Calculated properties

HSE06 run on PbCdOCl₂ (P2₁/c), (010) face, 12.0 Å slab finished: calculated smallest direct gap = 4.564 eV
PBEsol run on BaS (barium sulfide) (R3̄m), Sᵢ (q = 0) defect, (111)-oriented, in-plane biaxial strain of +0.8%, supercell size 32 atoms finished: largest shift of a host atom = 0.502 Å
r2SCAN run on SrZn₂ (P6/mmm), (101̄1) face, 14.2 Å slab finished: work function = 2.58 eV
r2SCAN run on BeCN2 (I-4m2), (100) surface, 5.9 Å film finished: surface energy = 0.51 J/m2
HSEsol run on RuPt₂CuAl₈ (P422), V_Pt (q = 0) defect (next to 8 Al and 2 Cu), simulation box of 24 atoms finished: density of states within about 0.4 eV of the Fermi level = 0.345 states/eV per atom
HSE06 run on Rh₂AgZn₃ (Cmmm), (010) face, 19.0 Å slab (remark: doubtful: it includes the strain energy of another functional's geometry) finished: surface energy = 1.69 J/m2
PBEsol run on Mg₁₄YSn (Amm2) finished: density of states within about 0.4 eV of the Fermi level = 0.476 states/eV per atom
HSE06 run on SrCuO₄ (P1̄) finished: calculated smallest direct gap = 2.320 eV
optB88-vdW run on Sc₂SbBi (Pbcm), (010) face, 10.8 Å slab finished: density of states within about 0.2 eV of the Fermi level = 0.205 states/eV per atom
PBEsol run on Fe3GaGe2 (P6/mmm), neutral Ge vacancy, 36-atom cell finished: density of states within about 0.4 eV of the Fermi level = 0.602 states/eV per atom, spin polarisation near the Fermi level = -46.39 %, net spin moment of the cell = 28.38 μB, largest spin moment on one atom = 1.752 μB
PBEsol run on Zr₃TaN₂ (Cmcm) finished: density of states within about 0.4 eV of the Fermi level = 0.437 states/eV per atom
r2SCAN+SOC run on Hf₃Zr₃PdSb₂ (P31m) finished: density of states within about 0.4 eV of the Fermi level = 0.616 states/eV per atom
r2SCAN run on Ag9In5 (P3m1) finished: lattice constant a = 3.049 Å, lattice constant c = 35.22 Å
HSE06 run on NbTi3O8 (Immm), neutral Ti vacancy (site 2 of 2), 36-atom cell, from the pure elements (remark: doubtful: it includes the strain energy of another functional's geometry) finished: formation energy = 6.67 eV
r2SCAN run on Sr₂RhGa (R3m), (112̄0) face, 4.3 Å slab (remark: doubtful) finished: density of states within about 0.2 eV of the Fermi level = 0.664 states/eV per atom
LDA run on Co₂Te₂ClBr (Pmm2), Te_Co (q = 0) defect (next to 2 Br and 4 Te), 24-atom cell, chemical potentials of the pure elements (remark: doubtful: it includes the strain energy of another functional's geometry) finished: formation energy = 0.83 eV